Computed values

1. CsCl-type ScCu: DFT (r2SCAN) λ at the reflectance dip 470 nm, minimum reflectance of the dip 27 %
2. α-protactinium: DFT (r2SCAN) orbital-resolved DOS at E_F for Pa 6d (eV⁻¹ per Pa atom) 0.53, orbital-resolved DOS at E_F for Pa 5f (eV⁻¹ per Pa atom) 1.49
3. Au1 Ni4 Zr1 [F4̄3m], 197Au Mössbauer spectrum: DFT (r2SCAN) quadrupole splitting (QS) at the Au site 0.00 mm/s
4. Rh1 Ru1 S4 [P2₁/c]: DFT (r2SCAN) average volume per atom 15.2 A^3/atom
5. C₁₃H₁₂N₄O₂ [P1̄]: r2SCAN+rVV10 ΔE_hull 241 meV/atom, cohesive energy 5.05 eV per atom, mass density 1.50 g/cm^3
6. Ga8 Mg1 Zn2 [C2/m]: DFT (r2SCAN) (remark: metallic, and in good metals electrons carry most of the heat) B/G ratio 6.87, speed of sound (longitudinal) 3.23 km/s, transverse elastic wave velocity v_t 1.13 km/s, average acoustic velocity 1.28 km/s, Θ_D 147 K, minimum lattice thermal conductivity 0.46 W/m-K
7. Ag1 Ba2 Ca1 Sr1 [P4/mmm]: DFT (r2SCAN) magnitude of C_Q(Sr) 2.06 MHz, highest-frequency Sr NQR line 0.343 MHz, electric field gradient V_zz at Ca -3.45 ×10²¹ V/m², EFG asymmetry parameter η at the Ca site 0.00, magnitude of C_Q(Ca) 3.40 MHz, highest-frequency Ca NQR line 0.729 MHz
8. CaYCuTeSe2 [Cmcm]: r2SCAN+rVV10 ΔE_hull 41 meV/atom, cohesive energy 4.70 eV per atom, mass density 5.25 g/cm^3, SOC-corrected formation energy -1.597 eV per atom
9. Br2 Ca1 H6 N2 [C2/m]: r2SCAN+rVV10 electric field gradient V_zz at Ca -4.52 ×10²¹ V/m², EFG asymmetry parameter η at the Ca site 0.18, magnitude of C_Q(Ca) 4.46 MHz, highest-frequency Ca NQR line 0.952 MHz, electric field gradient V_zz at N -7.01 ×10²¹ V/m², EFG asymmetry parameter η at the N site 0.04
10. Rh3 Ti1 Zn2 [P4/mmm]: DFT (r2SCAN) ratio of absorption cross-section to particle volume for a small sphere suspended in water at wavelengths of 400 to 700 nm 11 μm²/μm³, ratio of absorption cross-section to particle volume for a small sphere suspended in water at wavelengths of 700 to 1350 nm 5.2 μm²/μm³
11. Ba7CuAu4 [Cm]: DFT (r2SCAN) E_form -0.51 eV per atom
12. B2 Co5 Fe2 Si1 [P4/mbm]: DFT (r2SCAN) ρ × λ (worst axis) 36.6 ×10⁻¹⁶ Ω m², current spin polarization 92 %